Calculated properties

At the HSE level, the boron vacancy in BS2 (P21/c) (site 4e at 0.02 0.13 0.25) shows a transition level above valence band (+1/0) of 0.51 eV, a transition level below conduction band (+1/0) of 2.76 eV, a transition level above valence band (0/-1) of 1.45 eV and a transition level below conduction band (0/-1) of 1.82 eV.
According to r2SCAN+rVV10 with HSE06 band edges, a tellurium self-interstitial in CaAl2Te4 (P4/nbm) has a zero phonon line (hole capture at charge +1) of 1.12 eV, a relaxation energy (hole capture at charge +1) of 0.50 eV, a mean phonon energy (hole capture at charge +1) of 16 meV, a lower bound on the Huang Rhys factor (hole capture at charge +1) of 31.7, a classical barrier to nonradiative capture (hole capture at charge +1) of 0.19 eV and an emission peak if radiative (hole capture at charge +1) of 0.62 eV.
According to r2SCAN+rVV10, BiPdTe(110) surface (P213) (terminated by a half layer of Te over BiPd2Te) has a work function of 4.87 eV.
At the r2SCAN+rVV10 with HSE06 band edges level, Te on Cd's site in Cd4Te3Se (Pmm2) (site 1a at 0 0 0) (remark: further charges may be stable) shows a zero phonon line (electron capture at charge +1) of 0.88 eV, a relaxation energy (electron capture at charge +1) of 0.42 eV, a mean phonon energy (electron capture at charge +1) of 14 meV, a lower bound on the Huang Rhys factor (electron capture at charge +1) of 30.5, a classical barrier to nonradiative capture (electron capture at charge +1) of 0.13 eV and an emission peak if radiative (electron capture at charge +1) of 0.46 eV.
According to r2SCAN with HSE06 band edges, C on As's site in LaZn3As3 (Pnma) (site 4c at 0.41 0.25 0.38) has a transition level above valence band (0/-1) of 0.01 eV and a transition level below conduction band (0/-1) of 0.44 eV.
At the r²SCAN level, the (001) surface of HoRh2Si2 (I4/mmm) (ending in half a plane of Ho over Si) shows a work function of 2.90 eV.
According to RPA+ on HSE06's orbitals, migration of the strontium vacancy in tetragonal SrTiO3 (q = -2) (remark: In 80 sites r2SCAN's value is 4.21 eV, so it may not be converged with the cell's size; r2SCAN's value in the smaller cell, where this and the later corrections are taken, differs from the larger cell's by 0.23 eV; not checked against measurements) has a migration barrier (one hop, over the shortest distance, 3.90 Å) of 4.13 eV.
At the r²SCAN level, the Ge_Zn + Zn_Ge antisite pair in EuZnGe (P63/mmc) (charge: 0) shows an energy to exchange two nearby atoms of 0.85 eV.
According to r2SCAN+rVV10, the neutral oxygen vacancy in HgO (P3221) (O-rich) has a defect formation energy of 1.35 eV.
At the r2SCAN+rVV10 with HSE06 band edges level, substitutional terbium on the sodium site in NaSmSe2 (R-3m) (in the growth that favours it most) (remark: further charges may be stable) shows a formation energy with Fermi level at valence band top (charge +2) of -3.98 eV, a formation energy with Fermi level at valence band top (charge +1) of -1.58 eV and a formation energy with Fermi level at valence band top (charge 0) of 0.92 eV.
At the r²SCAN level, GdCoC (P42/mmc) shows a nearest neighbours (Co–C) of 1.82 Å and a nearest neighbours (Gd–C) of 2.54 Å.
According to r2SCAN+U, mullite-type LaMn2O5(010) surface (terminated by 2 O over La) has an outer atoms move out from slab middle (O) of -0.11 Å.
According to r2SCAN with HSE06 band edges, F on O's site in smithsonite (ZnCO3) (R-3c) has a unpaired electrons (charge +1) of 0.00, a unpaired electrons (charge 0) of 1 and a unpaired electrons (charge -1) of 0.00.
According to r2SCAN+rVV10 with HSE06 band edges, substitutional carbon on the phosphorus site in Sr3AlP3 (Cmce) (site 8f at 0 0.21 0.4, in the growth that favours it most) has a formation energy with Fermi level at valence band top (charge +2) of 1.37 eV, a formation energy with Fermi level at valence band top (charge 0) of 1.76 eV and a formation energy with Fermi level at valence band top (charge -1) of 2.50 eV.
According to r²SCAN, cementite-type Co3C(010) surface (terminated by Co over CoC) has a moment within spheres of topmost atoms (Co) of 1.58 μB.
At the r2SCAN with HSE06 band edges level, a hydrogen interstitial in HgP2 (P43212) (in the growth that favours it most) shows a formation energy with Fermi level at valence band top (charge +1) of 0.48 eV, a formation energy with Fermi level at valence band top (charge 0) of 2.22 eV and a formation energy with Fermi level at valence band top (charge -1) of 2.85 eV.